Calculated properties

According to rev-vdW-DF2, an F-atom adlayer on RhAl(110) (Al/Rh-terminated) (10.6 F atoms/nm²) (remark: this method missed its lab check on pure metals; the layer reconstructs the surface, and other reconstructions may be lower; metastable, as a structure with another adatom moved lies lower) has a mean adsorption energy per F atom, F taken from gaseous HF minus ½ H2, negative if exothermic of -0.90 eV.